Formula; Space group; Case; Theory; Remark; Result
ruthenium; P63/mmc; Al-F pair (Al on Ru's site and F off-centre on a vacant Ru site), 96-site supercell, pair separation 1.86 Å, lattice-site separation 2.65 Å, 2 common host neighbors, F coordinated by 2 Ru; RPBE on rescaled r2SCAN geometries; "the same calculation in r2SCAN missed its lab check on indium's pairs in Cu and Ag; may include binding to the vacancy beside F; the interaction reaches far, so further shells and periodic images may matter"; binding energy E_b (positive values indicate an attractive interaction) 0.730 eV
molybdenum; Im-3m; C-Cl pair (interstitial C and Cl on Mo's site), 108-site cell, 2.39 Å separation, no common host neighbours, C with 5 Mo neighbours; r²SCAN; "not checked against measurements; the interaction reaches far, so further shells and periodic images may matter"; binding energy E_b (positive values indicate an attractive interaction) 0.904 eV
Rh; Fm-3m; Al-H pair (Al on Rh's site and interstitial H), 108-site supercell, 4.25 Å apart, sharing 1 host neighbour, H beside 6 Rh; RPBE on rescaled r2SCAN geometries; not checked against measurements; binding energy E_b (positive values indicate an attractive interaction) 0.014 eV
ruthenium aluminide; Pm-3m; Si-O pair (Si on Al's site and interstitial O), CsCl-type structure, 108-site supercell, separation 3.36 Å, no shared host neighbours, O with 2 Al neighbours; r²SCAN; not checked against measurements; binding energy E_b (positive values indicate an attractive interaction) -0.066 eV
Cu; Fm-3m; Rh-H pair (Rh on Cu's site and interstitial H), 108-site supercell; r²SCAN; not checked against measurements; maximum binding energy among the configurations examined (attraction positive) 0.213 eV
Nb adatom on freestanding 1H-MoS2 (monolayer) with one Mo atom substituted by Re; -; -; HSE06+rVV10 on r2SCAN+rVV10 geometries; "the same calculation in r2SCAN+rVV10 missed its lab check; a lower state that displaces an atom of the sheet isn't counted"; "E_sheet + E_free atom − E_sheet+atom at the most stable site 4.82 eV; energy of the lowest-energy site referenced to the adatom on the pristine sheet -2.13 eV"
one Sr atom on free-standing monolayer 1H-MoS2 with Re in place of one Mo; -; -; HSE06+rVV10 on r2SCAN+rVV10 geometries; the same calculation in r2SCAN+rVV10 missed its lab check; "E_sheet + E_free atom − E_sheet+atom at the most stable site 2.14 eV; relative energy of the permeation transition state (reference: isolated atom) 5.19 eV; energy of the lowest-energy site referenced to the adatom on the pristine sheet -0.56 eV; E_TS for penetration vs. adatom on the pristine sheet 6.77 eV"